Computed values

cubic SrTiO₃ (Pm-3m) with Nb/(Nb+Ti) = 12.5% (2.1×10²¹ cm⁻³), periodic array of neutral dopants, at the undoped r2SCAN lattice, no spin-orbit coupling by r2SCAN (remark: not checked against measurements; forms that distort the whole host were lower) -> mean energy Ed − Ev of the Nb-derived d level within the conduction band 4.96 eV, offset from the valence band maximum to the low-energy edge of the niobium d resonance in the conduction band 4.71 eV, upper edge of the Nb d level in the conduction band relative to the VBM 5.27 eV, fractional occupation of the Nb d level in the conduction band 0.0 %, percentage niobium character of the resonant Nb d level in the conduction band 31 %